{"compound": "gaseous SnHCl", "system": "name: chlorohydridotin", "method": "ωB97M-V//ωB97X-D3(BJ)", "multiplicity of the electronic ground state": 1}
{"compound": "gaseous GaHMe⁻", "system": "anion of: hydrido(methyl)gallium", "method": "ωB97M-V//ωB97X-D3(BJ)", "multiplicity of the electronic ground state": 1}
{"compound": "gaseous SnMe(OMe)2⁺", "system": "cation of: dimethoxo(methyl)tin", "method": "ωB97M-V//ωB97X-D3(BJ)", "multiplicity of the electronic ground state": 1}
{"compound": "gaseous Ge2⁻", "system": "anion of: digermanium", "method": "ωB97M-V//ωB97X-D3(BJ)", "multiplicity of the electronic ground state": 2}
{"compound": "gaseous AlMe(NMe2)⁺", "system": "cation of: (dimethylamido)(methyl)aluminium", "method": "ωB97M-V//ωB97X-D3(BJ)", "multiplicity of the electronic ground state": 1}
{"compound": "gaseous ReO2F⁻", "system": "anion of: fluorodioxorhenium", "method": "ωB97M-V//ωB97X-D3(BJ)", "multiplicity of the electronic ground state": 2}
{"compound": "gaseous Ta(OEt)4⁻", "system": "anion of: tetraethoxotantalum", "method": "ωB97M-V//ωB97X-D3(BJ)", "multiplicity of the electronic ground state": 1}
{"compound": "gaseous TiI2", "method": "ωB97M-V//PBE0-D3(BJ)", "ground-state spin multiplicity (2S+1)": 3}
{"compound": "gaseous Ta(SH)2", "system": "name: bis(sulfanyl)tantalum", "method": "ωB97M-V//ωB97X-D3(BJ)", "remark": "a ground state's spin is unsure", "multiplicity of the electronic ground state": 2}
{"compound": "gaseous MnCp(CO)2(PF3)", "method": "ωB97M-V//PBE0-D3(BJ)", "ground-state spin multiplicity (2S+1)": 1}
{"compound": "gaseous AsOBr", "system": "name: bromooxoarsenic", "method": "ωB97M-V//ωB97X-D3(BJ)", "multiplicity of the electronic ground state": 1}
{"compound": "gaseous RhF3", "system": "name: rhodium trifluoride", "method": "ωB97M-V//ωB97X-D3(BJ)", "multiplicity of the electronic ground state": 3}